Au₆Ag₂Pd₃ in C2/m, no. 12 by r²SCAN => electronic density of states at the Fermi level N(E_F) 0.24 per eV per atom
AgAl₃B₄O₁₂ in R32, no. 155 by r²SCAN => electronic density of states at the Fermi level N(E_F) 0.11 per eV per atom